DFT results

crystal  system  method  shortest adsorbate-surface Ir-Ir bond length [Å]  d(C_ads–Ir_surf), shortest [Å]  longest C-C bond length in the adsorbate [Å]  longest intra-adsorbate Ir-C bond length [Å]
Ir(EtCp)(cod) adsorbed on Ir(211)  cod: 1,5-cyclooctadiene  rev-vdW-DF2  2.69  2.07  1.54  2.22